Calculated properties

rev-vdW-DF2//r2SCAN+rVV10 run on a-HfO2 with an areal fluorine density of 6.7×10¹⁴ cm⁻², reaction Hf* + 4 F* + Zn(C2H5)2(g) → Hf vacancy + HfF3(C2H5)(g) + ZnF(C2H5)(g) at a top Hf atom (originally bonded to 5 F and 1 O), cell area 1.19 nm² (remark: r2SCAN+rVV10 missed its lab check on which materials etch; one patch of a glass that a learned potential made; the surface is metastable, as it has a lower form) finished: overall reaction energy per atom removed = 4.41 eV
r2SCAN ΔSCF run on reduced-density amorphous InGaZnO4 (ρ = 5.53 g cm⁻³), In atom (with a share of the trapped electrons; neighbours O at 2.12, 2.13 and 2.13 Å; nearest metal Zn at 2.58 Å; 3.79 Å from the defect) at an O vacancy holding one H (charge -1; as H on metal; the missing O was bonded to 1 Ga and 2 Zn; nearest metals Zn at 1.8 Å, Zn at 2.5 Å, Ga at 2.7 Å, Zn at 3.4 Å and Ga at 3.8 Å) (remark: not checked against measurements; a learned potential made the glass; metals trap two of the electrons, and in HSE06 such forms are almost never as stable as charge +1; without the cell's charged background, about 0.2 eV higher per unit of positive charge) finished: XPS chemical shift ΔE_b of the In 3d level relative to its mean in the defect-free film = -0.51 eV
HSE06 on r2SCAN geometries run on amorphous In-Zn oxide (In:Zn = 1:2), O atom (bonded to 1 In and 3 Zn; 2.81 Å from the defect) at an O vacancy holding one H (charge +1; as H on metal; the missing O was bonded to 2 In and 2 Zn; nearest metals Zn at 2.0 Å, Zn at 2.1 Å, In at 2.1 Å, In at 2.4 Å and Zn at 3.4 Å) (remark: such values missed their lab check; a learned potential made the glass) finished: ¹⁷O C_Q = -2.56 MHz
HSE06 run on zinc-blende GaAs (F-43m), Ta on Ga's site finished: spectral width of the emission at T = 300 K (e⁻ capture, initial q = +1) = 0.19 eV
transition-state theory on HSE06-D3(BJ)//r2SCAN+rVV10 with a ωB97M-V cluster correction run on slab of Si(111) whose top-layer atoms are each capped with one H, etch step (*Si)GeBr3 + HCl(g) → *SiH + GeBr3Cl(g) (HCl breaking the last Ge-Si back bond), in-plane cell area of 1.15 nm² (remark: r2SCAN+rVV10 missed its lab check on barriers) finished: log10 of the forward rate per vacant site (s⁻¹) from the gas at a reactant partial pressure of 1 Torr and 25 °C = -40.4, log10 of the forward rate per vacant site (s⁻¹) from the gas at a reactant partial pressure of 1 Torr and 250 °C = -21.8, log10 of the forward rate per vacant site (s⁻¹) from the gas at a reactant partial pressure of 1 Torr and 600 °C = -11.8, log10 of the forward rate constant (s⁻¹) at 25 °C, starting from the adsorbed reactant = -35.1, log10 of the forward rate constant (s⁻¹) at 250 °C, starting from the adsorbed reactant = -15.1
ωB97X-D3(BJ) run on gaseous WCpH⁻, doublet, anion of: (cyclopentadienyl)hydridotungsten finished: shortest central atom–ligand distance d(W–C) = 2.157 angstrom, longest W–C distance from the central atom to a ligand = 2.319 angstrom, central atom–ligand distance d(W–H) = 1.828 angstrom, θ(Cp-W-H) = 176 degrees
r2SCAN ΔSCF on r2SCAN+rVV10 geometries run on amorphous Al2O3 with 7.2 OH per nm², Cl atom (bonded to Si; Cl-Si 2.36 Å; one of 2 alike) of intact adsorbed SiMeCl3, coverage 0.90 per nm² (remark: its lab check passed, but had no case like this; one small patch, and a learned potential made the glass; the surface is metastable, as it has a lower form; at best metastable, as a reacted form is lower; a bond of the surface opens) finished: binding energy E_b of the chlorine 2p3/2 level with respect to the vacuum level of the surface without adsorbates (calibrated to one measured line) = 203.15 eV
r2SCAN-D4/SMD//B3LYP-D4 run on Y-O bond breaking by HF(aq) in Y2O3 modeled as an Y(OH)2(H2O)-OY(OH)2(H2O) cluster, pathway with the entering group first bound to the metal, at 1 M etchant with 3 more explicit waters (remark: this method missed its lab check; the metal has fewer neighbors than in many solids, so may react far more easily than its film; the metal may hold too few waters; ωB97M-V's barriers on metals are below measured ones; forms with a further bridge, which can be much lower, were left out) finished: Gibbs free energy of activation ΔG‡ at 25 °C for the greatest climb from the reactants or any previously reached minimum = 30.5 kJ/mol, log₁₀(k_TST/s⁻¹) per bond (25 °C, [etchant] = 1 M) = 7.4
r2SCAN+rVV10 run on wurtzite GaN co-doped with Zn on 8.33% of cation sites and O on 8.33% of anion sites, fully relaxed, single Ga44Zn4N44O4 SQS finished: mean BEC of O perpendicular to c = -2.56 e, average Born effective charge of O along the c axis = -2.66 e
r2SCAN-D4//ωB97X-D3(BJ) run on gas-phase reaction MoO2Br2 + SiF(OSiH3)3 → MoO2BrF + SiBr(OSiH3)3, second reactant: a molecular model of a fluoride; surface modeled: silica (remark: not checked against measurements) finished: Δ‡H at 298 K (singlet PES, referenced to separated reactants) = 107.9 kJ/mol
r2SCAN-D4//ωB97X-D3(BJ) run on the product complex of the gas-phase reaction Si(OCH3)3(CH2CH2CH3) + Si(NH2)4 → Si(NH2)3(NHSi(OCH3)2(CH2CH2CH3)) + CH3OH, singlet; second reactant: a molecular model of an amino group; surface modeled: silicon nitride (remark: not checked against measurements) finished: H(298 K) − ΣH(free reactants, 298 K) = -3.5 kJ/mol
rev-vdW-DF2 run on SiHI2* → SiI2* + H* step on the Ni-terminated δ-Ni2Si(100) slab (axes b < a < c) finished: d(Si–H) at the transition state for the bond being cleaved = 2.63 angstrom, ν_imag of the transition state (magnitude, slab frozen) = 346 cm^-1, q_ads(TS), net Bader charge = 0.06 e, ΔE_ZPE‡ for the forward reaction = -0.07 eV